DFT results

compound, system, functional, remark, highest occupied molecular orbital (HOMO) energy with respect to the vacuum on the atom's side of the sheet [eV], LUMO energy relative to the vacuum level on the atom's side [eV]
"lone magnesium adatom on suspended monolayer 1H-WSe2 with one W and three of its coordinating Se atoms missing, cut from the upper surface", "adsorbed from above, 77-atom sheet supercell", r2SCAN+rVV10, -, -5.19, -4.62
one Sb atom on suspended single-layer 1H-WS2 with a vacancy cluster of one W plus its six nearest-neighbour S atoms, "as adsorbed, periodic sheet model with 74 atoms", r2SCAN+rVV10, -, -5.60, -5.42
single Cd atom on a freestanding h-BN monolayer with a tetravacancy made by removing one nitrogen atom and its three nearest neighbours, "as adsorbed, periodic sheet model with 68 atoms", r2SCAN+rVV10, -, -6.04, -5.60
single Pt atom on freestanding 1H-MoS2 monolayer with an S divacancy formed by removing the top and bottom S atoms of one column, "as adsorbed, periodic sheet model with 79 atoms", HSE06+rVV10 on r2SCAN+rVV10 geometries, -, -6.22, -4.48
single Zn atom on freestanding 1H-MoSe2 monolayer with an Se divacancy formed by removing the top and bottom Se atoms of one column, "as adsorbed, periodic sheet model with 79 atoms", r2SCAN+rVV10, -, -4.99, -4.35
one Co atom on free-standing monolayer 1H-MoSe2 with two neighbouring empty Se columns, "where it lands, in a periodic sheet of 77 atoms", r2SCAN+rVV10, the spin state depends on the k-mesh, -5.12, -4.64
one Co atom on free-standing pristine monolayer 1T-HfSe2, "where it lands, in a periodic sheet of 48 atoms", r2SCAN+rVV10, the spin state depends on the k-mesh, -4.95, -4.80
single In atom on free-standing monolayer 1H-WSe2 with one Se of the top layer substituted by O, "adsorbed from above, 81-atom sheet supercell", HSE06+rVV10 on r2SCAN+rVV10 geometries, the spin state depends on the k-mesh, -3.58, -3.33
"Cu adatom on freestanding pristine 1H-WSe2 monolayer, biaxially stretched by 4%", "as adsorbed, periodic sheet model with 81 atoms", HSE06+rVV10 on r2SCAN+rVV10 geometries, the spin state depends on the k-mesh, -4.29, -4.01
single Mo atom on free-standing monolayer 1H-WS2 with one S of the top layer substituted by O, "adsorbed from above, 81-atom sheet supercell", HSE06+rVV10 on r2SCAN+rVV10 geometries, -, -5.15, -3.60
one In atom on free-standing monolayer InSe with one Se vacancy in the upper face, "where it lands from above, in a periodic sheet of 63 atoms", r2SCAN+rVV10, -, -4.69, -4.22
one W atom on free-standing monolayer h-BN with a single B vacancy whose 3 rim atoms are replaced by O, "where it lands, in a periodic sheet of 71 atoms", r2SCAN+rVV10, -, -3.70, -1.78
"lone chromium adatom on suspended monolayer 1H-MoSe2 with one Mo and three of its coordinating Se atoms missing, cut from the upper surface", "adsorbed from above, 77-atom sheet supercell", HSE06+rVV10 on r2SCAN+rVV10 geometries, -, -5.74, -4.77
Zn (single atom) / free-standing pristine 1L 1H-MoS2, "as adsorbed, periodic sheet model with 81 atoms", r2SCAN+rVV10, -, -5.80, -4.40
one Pt atom on free-standing monolayer 1T-ZrS2 with one S vacancy in the upper face, "where it lands from above, in a periodic sheet of 47 atoms", r2SCAN+rVV10, -, -6.76, -5.11
Ca (single atom) / free-standing pristine 1L 1H-MoTe2, "as adsorbed, periodic sheet model with 63 atoms", HSE06+rVV10 on r2SCAN+rVV10 geometries, -, -3.74, -3.29
one Mn atom on suspended single-layer 1H-WS2 with a vacancy cluster of one W plus its six nearest-neighbour S atoms, "as adsorbed, periodic sheet model with 74 atoms", r2SCAN+rVV10, -, -5.61, -5.46
single Co atom on free-standing monolayer 1H-WS2 with one S of the top layer substituted by O, "adsorbed from above, 81-atom sheet supercell", r2SCAN+rVV10, -, -4.55, -3.83
one Hf atom on free-standing monolayer h-BN with a four-atom hole (one N and its three neighbours) whose 6 rim atoms each carry one H, "where it lands, in a periodic sheet of 74 atoms", HSE06+rVV10 on r2SCAN+rVV10 geometries, -, -4.04, -2.13
"Ta adatom on a free-standing 1T-SnS2 monolayer with a nearest-neighbour S divacancy across the layer, one vacancy in the top and one in the bottom face", "as adsorbed, periodic sheet model with 46 atoms", r2SCAN+rVV10, -, -5.62, -5.26
Re adatom on free-standing 1H-MoS2 monolayer with a θ = 21.8° 5-7 tilt GB featuring S-S bonds, "as adsorbed, periodic sheet model with 120 atoms", r2SCAN+rVV10, "the cell has a second, opposite boundary", -5.40, -5.17
single In adatom on free-standing monolayer h-BN containing a B monovacancy with its 3 edge atoms substituted by O, "as adsorbed, periodic sheet model with 71 atoms", HSE06+rVV10 on r2SCAN+rVV10 geometries, -, -2.86, -1.90
"one Ru atom on free-standing monolayer 1H-MoS2 with one S vacancy in the top face, under 4% biaxial tensile strain", "adsorbed from above, 80-atom sheet supercell", r2SCAN+rVV10, -, -5.53, -4.88
single Ga atom on a freestanding h-BN monolayer with a tetravacancy made by removing one boron atom and its three nearest neighbours, "as adsorbed, periodic sheet model with 68 atoms", r2SCAN+rVV10, -, -3.63, -2.73
"isolated Ga atom on defective free-standing ML 1T-ZrS2 (one V_S, upper S sublayer)", "adsorbed from above, 47-atom sheet supercell", r2SCAN+rVV10, the spin state depends on the k-mesh, -5.18, -5.09
free-standing monolayer h-BN with a Stone-Wales defect and one adsorbed Rh atom, "adsorbed from above, 72-atom sheet supercell", r2SCAN+rVV10, the atom heals the defect, -4.61, -3.24
isolated Ti atom on substrate-free single-layer h-BN with a 21.8° misorientation tilt boundary of pentagons and heptagons having homonuclear B-B bonds, "adsorbed from above, 96-atom sheet supercell", HSE06+rVV10 on r2SCAN+rVV10 geometries, "the cell has a second, opposite boundary", -3.68, -2.30
single Ta atom on free-standing monolayer 1H-MoSe2 with one Se of the top layer substituted by O, "adsorbed from above, 81-atom sheet supercell", r2SCAN+rVV10, -, -4.48, -4.13
single Nb atom on freestanding monolayer 1H-MoSe2 with a V_Mo defect, "as adsorbed, periodic sheet model with 80 atoms", r2SCAN+rVV10, -, -5.57, -5.43
single Li atom adsorbed on a free-standing 1H-MoS2 monolayer containing one substitutional Nb at one Mo site, "as adsorbed, periodic sheet model with 81 atoms", r2SCAN+rVV10, -, -5.68, -3.91
"isolated Ga atom on defective free-standing ML 1H-WSe2 (one V_Se, upper Se sublayer)", "adsorbed from above, 80-atom sheet supercell", r2SCAN+rVV10, -, -5.21, -4.40
"isolated Al atom on defective free-standing ML 1T-HfSe2 (one V_Se, upper Se sublayer)", "adsorbed from above, 47-atom sheet supercell", r2SCAN+rVV10, -, -4.91, -4.80